RPBE//rev-vdW-DF2 predicts that SiH2CH3 adsorbed on the mixed cobalt/silicon-terminated (100) face of CoSi already carrying 20.5 cobalt adatoms per square nanometer (cell cross-section 1.17 nm^2) (remark: the same calculation in rev-vdW-DF2 missed its lab check on clean surfaces; an adsorbed state may be short-lived) has a formation energy referenced to gas-phase CH4, SiH4 and H2 of -1.09 eV and an E_ads − E_ads(clean surface), positive if weaker of -0.85 eV.
RPBE//rev-vdW-DF2 gives CHCHCHCHCH adsorbed on the Co/Si-terminated CoSi2(110) surface (remark: the same calculation in rev-vdW-DF2 missed its lab check) a formation energy with CH4(g) and H2(g) as reference states of 6.53 eV.
HISS gives Al replacing Ga near the interface of an amorphous Al2O3 layer on amorphous InGaZnO4 (2.2 Å into the amorphous InGaZnO4 from interface 1, at a site bonded to 5 O, Fermi level at the VBM of amorphous InGaZnO4, against fcc Al and α-Ga) (remark: one site in one model; includes a wider rearrangement of the stack; a hybrid's energy for a metal is a doubtful reference; not checked against measurements) an E^f (q = +2) of -6.87 eV and an E^f (q = +1) of -4.45 eV.
RPBE//rev-vdW-DF2 predicts that CH3CH2O adsorbed on the Mo(110) surface precovered with 10.7 × 10^14 CO/cm² (cell cross-section 1.12 nm^2) (remark: the same calculation in rev-vdW-DF2 missed its lab check on clean surfaces) has a formation energy referenced to gas-phase CH4, H2O and H2 of 2.64 eV and an E_ads − E_ads(clean surface), positive if weaker of 1.68 eV.
hybrid DFT (HSE06) gives an O vacancy near the interface of Hf0.5Zr0.5O2/SiO2 on Si(001) (2.7 Å into the amorphous Hf0.5Zr0.5O2 from interface 2, the first interface of SiO2 with Hf0.5Zr0.5O2, at a site bonded to 1 Hf + 2 Zr, Fermi level at the VBM of Si, against O2 molecules) (remark: one site in one model; not checked against measurements) an E^f (q = +1) of 5.63 eV and an E^f (q = 0) of 6.47 eV.
hybrid DFT (HSE06) gives O_i near the SiO2/Si-strained Si0.75Ge0.25(001) interface (3.7 Å into the amorphous SiO2 from interface 2, bonded to 1 O + 1 Si at charge 0, bonded to 2 Si at charge -2, Fermi level at the VBM of Si0.75Ge0.25, against O2 molecules) (remark: one site in one model; not checked against measurements) an E^f (q = 0) of 1.53 eV.
optB88-vdW//rev-vdW-DF2 predicts that CH2 adsorbed on the Ru(0001) surface with 1.9 preadsorbed Cp ligands per nm² (cell cross-section 1.59 nm^2) (remark: the same calculation in rev-vdW-DF2 missed its lab check on clean surfaces) has a formation energy with CH4(g) and H2(g) as reference states of 0.60 eV.
RPBE//rev-vdW-DF2 predicts that single O atom on the Ir(211) surface bearing 1.6 CH3C5H4 per nm² (cell cross-section 1.82 nm^2) (remark: the same calculation in rev-vdW-DF2 missed its lab check on clean surfaces) has a formation energy with H2O(g) and H2(g) as reference states of 0.08 eV.
optB88-vdW//rev-vdW-DF2 predicts that CuCp adsorbed on Al/Cu-terminated θ-CuAl2(101) (remark: the same calculation in rev-vdW-DF2 missed its lab check) has a reaction energy of formation from solid copper, gaseous CH4 and gaseous H2 of 5.10 eV.
DD-PBE0 predicts that F_O in amorphous In-Ga-Zn-O (In:Ga:Zn = 1:3:2) (at an O site with original Ga–O bond lengths of 1.85, 1.87 and 1.89 Å, EF at the CBM, referenced to ½F2 and ½O2) (remark: a learned potential made the glass; not checked against measurements; one site in one model) has a defect formation energy E^f[X^q] for q = +1 of 1.13 eV.
r2SCAN+rVV10//rev-vdW-DF2 predicts that CCCHCO adsorbed on the Rh(100) surface (remark: the same calculation in rev-vdW-DF2 missed its lab check) has a formation energy referenced to gas-phase CH4, H2O and H2 of 5.23 eV.
PBEsol on r2SCAN geometries predicts that a neutral Rh vacancy in RhSi (Pnma) (remark: not checked against measurements) has a formation energy referenced to bulk Rh of 2.87 eV.